MoO2Br2 adsorbed on Mo(110) precovered with 7.1 CH3 per nm² (1.12 nm² cell) was studied in rev-vdW-DF2 (remark: this method missed its lab check on clean surfaces; it may split as it lands), where its adsorption energy relative to that on the clean surface (positive = destabilized) equals 2.36 eV.
RuCp2 adsorbed on Ru(0001) precovered with 1.3 (Cp) per nm² (1.59 nm² cell) was studied in rev-vdW-DF2 (remark: this method missed its lab check on clean surfaces; it binds differently on the clean surface), where its adsorption energy relative to that on the clean surface (positive = destabilized) equals 0.43 eV.
Ir(CH3C(O)CC(CH3)O)(acac)2 adsorbed on Ir(111) precovered with 15.5 Si per nm² (1.61 nm² cell, acac: acetylacetonate) was studied in rev-vdW-DF2 (remark: this method missed its lab check on clean surfaces; an adsorbed state may be short-lived; it binds differently on the clean surface), where its adsorption energy relative to that on the clean surface (positive = destabilized) equals 0.29 eV.
CO2 adsorbed on Rh(111) precovered with 11.9 F per nm² (1.01 nm² cell) was studied in rev-vdW-DF2 (remark: this method missed its lab check on clean surfaces; it binds differently on the clean surface), where its adsorption energy relative to that on the clean surface (positive = destabilized) equals -0.20 eV.